First-principles data

compound & symmetry & system & method & remark & result \\
\hline
(101) face of alpha-cristobalite SiO2 carrying 4.9 hydroxyls per square nanometre as single silanols & - & O atom (in Cl3HHfInO2; bonded to Hf and In) of the adsorbed product of the step In-O-H* + HfCl4 → In-O-HfCl3* + HCl (earlier: InMe3 binds at O-H and loses Me as CH4, then H2O replaces the grafted group's Me with OH, releasing CH4 (twice)), coverage 0.61 per nm² & r2SCAN ΔSCF on r2SCAN+rVV10 geometries & not checked against measurements; the product may have lower forms & XPS chemical shift of O 1s vs. O bonded to 2 H in H2O(g) -3.40 eV; O 1s initial-state shift vs. O bound to 2 H in H2O(g) 0.29 eV; final-state contribution to the O 1s core-level shift relative to O bonded to 2 H in gas-phase H2O -3.69 eV \\
cubic CdS & F-43m & Ti dopant on a Cd site & G0W0@r2SCAN + r2SCAN relaxation energies & less sure for a partly filled d or f shell; not converged with the cell's size; not checked against measurements & E(2+/1+) - E_VBM 1.41 eV \\
gas-phase reaction IrCl(CO)3 → Ir(CO)3 + Cl & - & - & ωB97M(2)//PBE0-D3(BJ) & not checked against measurements & enthalpy of reaction at 298 K 396.6 kJ/mol \\
anatase TiO2 with 2 Ga for Ti and 2 Cl for O in 8 formula units & - & lowest arrangement found, stress-free, space group P21, the ideal anatase cell's axes a ≤ b & DFT-PBEsol & not checked against measurements; the anatase cell is probably only metastable; includes local shifts around the defects & mean polar displacement Δ_Ti along a 0.006 Å; mean Ti polar displacement along the b axis 0.006 Å; mean Ti polar displacement along the c axis 0.000 Å; polarization P from ionic displacements and formal charges 7.1 μC/cm2 \\
a shorted capacitor of polar (Pca21) Hf0.5Zr0.5O2 (001) between Ir(110) electrodes & - & 8 cation planes thick, ordered alloy, fcc Ir strained to fit the film, abrupt single-domain model, polarization counted from cubic fluorite & RPBE on r2SCAN+rVV10 geometries & not checked against measurements & out-of-plane internal field E_int in the film (positive if parallel to the polarization) 0.6 MV/cm \\
loss of H⁺ from [CrO2(O2)(OH)]⁻ to give [CrO3(O2)]²⁻ in aqueous solution & - & ligand, in any protonation state: peroxide & ωB97M-V/C-PCM//B3LYP-D4 with no outer waters and a literature proton hydration energy & the same calculation in ωB97M-V/SMD missed its lab check & −log₁₀ Ka (T = 25 °C) 21.7 \\
H-terminated Si(001)-(2×1) & - & band of the bend of GeH bonded to two Si (mixed with the bend of H bonded to Ge and Si; the higher in wavenumber of 2 such; one mode per cell) at the reacting site after the step H* + H* → H2(g) (with both atoms from the first of two neighbouring top atoms that aren't dimerised (SiH-H and GeH-H); each site atom also has an outer H), 2.4 nm² cell & rev-vdW-DF2 & the product may have lower forms & vibrational frequency in the harmonic approximation 544 1/cm \\
substitutional Mn on the Ni site at the Σ5(310)[001] symmetric tilt grain boundary of CsCl-type NiAl & - & 3.86 solute atoms per nm² & DFT-r2SCAN & - & shortest Mn–Al interatomic distance 2.66 Å; shortest Mn–Ni interatomic distance 2.76 Å; d_min(Mn-Mn) 2.86 Å; normal expansion relative to the clean grain boundary 0.17 Å; magnetic moment at the Mn solute site 3.41 μB \\
gas-phase reaction CH3NHCCH → CH3NCCH + H & - & - & a collision-limit estimate on CCSD(T)//PBE0-D3(BJ) with Lindemann falloff & not checked against measurements & decadic logarithm of the maximum rate coefficient in s⁻¹ at 300 °C in 100 Pa of N2 -15.3 \\
the gas-phase dissociative ionization e⁻ + HMe-amd → CH3NHC(CH3)NCH2 + H⁺ + 2 e⁻ & - & parent molecule: N,N'-dimethylacetamidine & ωB97M-V//ωB97X-D3(BJ) & - & thermodynamic threshold energy at 0 K 17.11 eV \\
amorphous InGaZnO4 (cooled at 270 K/ps) & - & O atom (bonded to 1 In, 1 Ga and 1 Zn; 2.83 Å from the defect) at interstitial H (charge -1; as H on metal; nearest metals Zn at 1.7 Å, In at 1.8 Å, Ga at 2.5 Å, Zn at 3.3 Å and Zn at 3.3 Å) & HSE06 on r2SCAN geometries & such values missed their lab check; a learned potential made the glass; usually not the lowest form at this charge & oxygen-17 quadrupolar coupling C_Q 5.36 MHz \\
SiH3SiH2SiH2 adsorbate on the Si termination of hexagonal MoSi2(10-11) & - & - & rev-vdW-DF2 & this method missed its lab check; a bond is so stretched that an adsorbate may be little more than its pieces; some starts fell apart, so it may be short-lived & ΔE_form (ref. SiH4(g) and H2(g)) -1.15 eV \\